Computed values

When the neutral complex [Sc(OH)3(H2O)3] in water (distorted octahedral coordination, spin singlet) is calculated with B3LYP-D4/C-PCM with no outer waters, the bond distance between scandium and the hydroxyl oxygen is 2.000 Å and the d(Sc–OH2) is 2.309 Å.